Calculated properties

PET-OMAD-S (machine-learned potential) run on Zn3PI3 (Pm, #6) finished: bulk modulus = 29 GPa
SOGGA run on TaW2N3 (R32) finished: bulk modulus = 399 GPa
PET-OMat-S (machine-learned potential) run on Ni4Li2AsP3 (Amm2, #38) finished: bulk modulus = 113 GPa
DFT (PBEsol) run on TaPt3 (P4/mmm) finished: bulk modulus = 269 GPa
PBEsol+D3(BJ)-ATM run on NbLuO4 (F-43m, #216) finished: bulk modulus = 72 GPa
MACE-MPA-0 (machine-learned potential) run on AlPt2Ni2 (C2/m, #12) finished: bulk modulus = 194 GPa
PET-MAD-S 1.6 (machine-learned potential) run on TaVCN (P-3m1) finished: bulk modulus = 259 GPa
DFT-LDA run on Rb4HI3 (Pm-3m) finished: bulk modulus = 14 GPa
PET-OMat-S (machine-learned potential) run on MoW2Nb3 (Amm2, #38) finished: bulk modulus = 225 GPa
DFT (PBEsol) run on La2MgGeO6 (C2/m, #12) finished: bulk modulus = 160 GPa
MACE-MPA-0 (machine-learned potential) run on Ga2InSc6S3 (C2/m, #12) finished: bulk modulus = 86 GPa
DFT (PBEsol) run on Hg2Cd2SeTe3 (Pmm2, #25) finished: bulk modulus = 44 GPa